With r²SCAN, we obtain for TbNiC2 (space group Amm2) a phonon contribution to the resistivity at T = 300 K along the best-conducting axis of 37.08 uOhm cm.

Calculations on ScZrN2 (space group R-3m) with GGA-PBEsol yield a phonon contribution to the resistivity at T = 300 K along the best-conducting axis of 11.26 uOhm cm, a ρ_max/ρ_min over crystal directions of 1.05, a phonon-limited electrical resistivity at 77 K from the Ziman formula of 0.56 uOhm cm, a temperature coefficient of the phonon-limited resistivity at 300 K of 0.486 % per K, a τ_Drude(300 K) of 9.8 fs and a ħω_p (PBEsol) of 6.59 eV.